DFT results

1. Sb2SeBr (space group R-3m): r²SCAN+rVV10 a-axis lattice thermal conductivity at room temperature (r2SCAN, phonon BTE) 2.03 W m-1 K-1, BTE-calculated b-direction phonon thermal conductivity κ<sub>ph</sub> at room temperature in r2SCAN 2.03 W m-1 K-1, r2SCAN BTE lattice thermal conductivity along c at room temperature 0.38 W m-1 K-1, MFP below which phonons contribute 50% of κ<sub>lat</sub> at room temperature (r²SCAN, BTE) 12.4 nm, isotropic average of the lattice thermal conductivity tensor at room temperature without isotopic disorder (phonon Boltzmann equation, r2SCAN meta-GGA) 1.49 W m-1 K-1, fractional four-phonon contribution to the inverse lifetime of heat-carrying phonons at room temperature from Boltzmann transport theory at the r2SCAN level 13.7 %
2. tetragonal La<sub>2</sub>SrSe<sub>4</sub> (space group I-42d): r²SCAN+rVV10 a-axis lattice thermal conductivity at room temperature (r2SCAN, phonon BTE) 1.75 W m-1 K-1, BTE-calculated b-direction phonon thermal conductivity κ<sub>ph</sub> at room temperature in r2SCAN 1.75 W m-1 K-1, r2SCAN BTE lattice thermal conductivity along c at room temperature 1.79 W m-1 K-1, MFP below which phonons contribute 50% of κ<sub>lat</sub> at room temperature (r²SCAN, BTE) 12.4 nm, isotropic average of the lattice thermal conductivity tensor at room temperature without isotopic disorder (phonon Boltzmann equation, r2SCAN meta-GGA) 1.79 W m-1 K-1, fractional four-phonon contribution to the inverse lifetime of heat-carrying phonons at room temperature from Boltzmann transport theory at the r2SCAN level 7.0 %
3. tetragonal ZrGe<sub>2</sub>O<sub>6</sub> (space group P4<sub>2</sub>/mnm): r²SCAN a-axis lattice thermal conductivity at room temperature (r2SCAN, phonon BTE) 9.01 W m-1 K-1, BTE-calculated b-direction phonon thermal conductivity κ<sub>ph</sub> at room temperature in r2SCAN 9.01 W m-1 K-1, r2SCAN BTE lattice thermal conductivity along c at room temperature 10.80 W m-1 K-1, MFP below which phonons contribute 50% of κ<sub>lat</sub> at room temperature (r²SCAN, BTE) 14.6 nm, isotropic average of the lattice thermal conductivity tensor at room temperature without isotopic disorder (phonon Boltzmann equation, r2SCAN meta-GGA) 9.81 W m-1 K-1, fractional four-phonon contribution to the inverse lifetime of heat-carrying phonons at room temperature from Boltzmann transport theory at the r2SCAN level 4.3 %
4. Cs2CdSnTe4 (space group I-42m): r²SCAN a-axis lattice thermal conductivity at room temperature (r2SCAN, phonon BTE) 0.50 W m-1 K-1, BTE-calculated b-direction phonon thermal conductivity κ<sub>ph</sub> at room temperature in r2SCAN 0.50 W m-1 K-1, r2SCAN BTE lattice thermal conductivity along c at room temperature 1.24 W m-1 K-1, MFP below which phonons contribute 50% of κ<sub>lat</sub> at room temperature (r²SCAN, BTE) 11.3 nm, isotropic average of the lattice thermal conductivity tensor at room temperature without isotopic disorder (phonon Boltzmann equation, r2SCAN meta-GGA) 0.75 W m-1 K-1, fractional four-phonon contribution to the inverse lifetime of heat-carrying phonons at room temperature from Boltzmann transport theory at the r2SCAN level 11.6 %
5. orthorhombic La<sub>4</sub>O<sub>4</sub>TeS<sub>2</sub> (space group Amm2): r²SCAN a-axis lattice thermal conductivity at room temperature (r2SCAN, phonon BTE) 6.34 W m-1 K-1, BTE-calculated b-direction phonon thermal conductivity κ<sub>ph</sub> at room temperature in r2SCAN 6.64 W m-1 K-1, r2SCAN BTE lattice thermal conductivity along c at room temperature 3.11 W m-1 K-1, MFP below which phonons contribute 50% of κ<sub>lat</sub> at room temperature (r²SCAN, BTE) 33.4 nm, isotropic average of the lattice thermal conductivity tensor at room temperature without isotopic disorder (phonon Boltzmann equation, r2SCAN meta-GGA) 5.40 W m-1 K-1, fractional four-phonon contribution to the inverse lifetime of heat-carrying phonons at room temperature from Boltzmann transport theory at the r2SCAN level 4.6 %
6. cubic ZrCa<sub>6</sub>O<sub>8</sub> (space group Fm-3m): r²SCAN a-axis lattice thermal conductivity at room temperature (r2SCAN, phonon BTE) 7.49 W m-1 K-1, BTE-calculated b-direction phonon thermal conductivity κ<sub>ph</sub> at room temperature in r2SCAN 7.49 W m-1 K-1, r2SCAN BTE lattice thermal conductivity along c at room temperature 7.49 W m-1 K-1, MFP below which phonons contribute 50% of κ<sub>lat</sub> at room temperature (r²SCAN, BTE) 63.7 nm, isotropic average of the lattice thermal conductivity tensor at room temperature without isotopic disorder (phonon Boltzmann equation, r2SCAN meta-GGA) 7.57 W m-1 K-1, fractional four-phonon contribution to the inverse lifetime of heat-carrying phonons at room temperature from Boltzmann transport theory at the r2SCAN level 4.2 %
7. orthorhombic ordered Mg<sub>0.75</sub>Cd<sub>0.25</sub>O (space group Pmn2<sub>1</sub>): r²SCAN+rVV10 a-axis lattice thermal conductivity at room temperature (r2SCAN, phonon BTE) 19.91 W m-1 K-1, BTE-calculated b-direction phonon thermal conductivity κ<sub>ph</sub> at room temperature in r2SCAN 18.21 W m-1 K-1, r2SCAN BTE lattice thermal conductivity along c at room temperature 24.51 W m-1 K-1, MFP below which phonons contribute 50% of κ<sub>lat</sub> at room temperature (r²SCAN, BTE) 182.8 nm, isotropic average of the lattice thermal conductivity tensor at room temperature without isotopic disorder (phonon Boltzmann equation, r2SCAN meta-GGA) 21.75 W m-1 K-1, fractional four-phonon contribution to the inverse lifetime of heat-carrying phonons at room temperature from Boltzmann transport theory at the r2SCAN level 6.2 %
8. CuGa2AsSe2 (space group I-4m2): r²SCAN+rVV10 a-axis lattice thermal conductivity at room temperature (r2SCAN, phonon BTE) 11.76 W m-1 K-1, BTE-calculated b-direction phonon thermal conductivity κ<sub>ph</sub> at room temperature in r2SCAN 11.76 W m-1 K-1, r2SCAN BTE lattice thermal conductivity along c at room temperature 8.14 W m-1 K-1, MFP below which phonons contribute 50% of κ<sub>lat</sub> at room temperature (r²SCAN, BTE) 130.3 nm, isotropic average of the lattice thermal conductivity tensor at room temperature without isotopic disorder (phonon Boltzmann equation, r2SCAN meta-GGA) 10.70 W m-1 K-1, fractional four-phonon contribution to the inverse lifetime of heat-carrying phonons at room temperature from Boltzmann transport theory at the r2SCAN level 14.0 %
9. chalcopyrite CdSnP2 (space group I-42d): r²SCAN a-axis lattice thermal conductivity at room temperature (r2SCAN, phonon BTE) 16.93 W m-1 K-1, BTE-calculated b-direction phonon thermal conductivity κ<sub>ph</sub> at room temperature in r2SCAN 16.93 W m-1 K-1, r2SCAN BTE lattice thermal conductivity along c at room temperature 17.67 W m-1 K-1, MFP below which phonons contribute 50% of κ<sub>lat</sub> at room temperature (r²SCAN, BTE) 338.1 nm, isotropic average of the lattice thermal conductivity tensor at room temperature without isotopic disorder (phonon Boltzmann equation, r2SCAN meta-GGA) 17.93 W m-1 K-1, fractional four-phonon contribution to the inverse lifetime of heat-carrying phonons at room temperature from Boltzmann transport theory at the r2SCAN level 16.5 %; vs expt.: thermal conductivity = 14 W/(m K) (chalcopyrite, 300 K)
10. monoclinic ordered Mg<sub>0.8</sub>Zn<sub>0.2</sub>O (space group C2/m): r²SCAN a-axis lattice thermal conductivity at room temperature (r2SCAN, phonon BTE) 15.73 W m-1 K-1, BTE-calculated b-direction phonon thermal conductivity κ<sub>ph</sub> at room temperature in r2SCAN 21.17 W m-1 K-1, r2SCAN BTE lattice thermal conductivity along c at room temperature 14.03 W m-1 K-1, MFP below which phonons contribute 50% of κ<sub>lat</sub> at room temperature (r²SCAN, BTE) 52.4 nm, isotropic average of the lattice thermal conductivity tensor at room temperature without isotopic disorder (phonon Boltzmann equation, r2SCAN meta-GGA) 16.89 W m-1 K-1, fractional four-phonon contribution to the inverse lifetime of heat-carrying phonons at room temperature from Boltzmann transport theory at the r2SCAN level 8.2 %
11. monoclinic MoLuO<sub>4</sub> (space group C2/c): r²SCAN (remark: without scattering by spins) a-axis lattice thermal conductivity at room temperature (r2SCAN, phonon BTE) 5.27 W m-1 K-1, BTE-calculated b-direction phonon thermal conductivity κ<sub>ph</sub> at room temperature in r2SCAN 4.50 W m-1 K-1, r2SCAN BTE lattice thermal conductivity along c at room temperature 5.50 W m-1 K-1, isotropic average of the lattice thermal conductivity tensor at room temperature without isotopic disorder (phonon Boltzmann equation, r2SCAN meta-GGA) 5.19 W m-1 K-1, lattice thermal conductivity along the most conductive direction at room temperature (BTE, r2SCAN) 5.73 W m-1 K-1
12. antifluorite Mg<sub>2</sub>C: r²SCAN a-axis lattice thermal conductivity at room temperature (r2SCAN, phonon BTE) 30.70 W m-1 K-1, BTE-calculated b-direction phonon thermal conductivity κ<sub>ph</sub> at room temperature in r2SCAN 30.70 W m-1 K-1, r2SCAN BTE lattice thermal conductivity along c at room temperature 30.70 W m-1 K-1, MFP below which phonons contribute 50% of κ<sub>lat</sub> at room temperature (r²SCAN, BTE) 21.6 nm, isotropic average of the lattice thermal conductivity tensor at room temperature without isotopic disorder (phonon Boltzmann equation, r2SCAN meta-GGA) 32.53 W m-1 K-1, fractional four-phonon contribution to the inverse lifetime of heat-carrying phonons at room temperature from Boltzmann transport theory at the r2SCAN level 9.0 %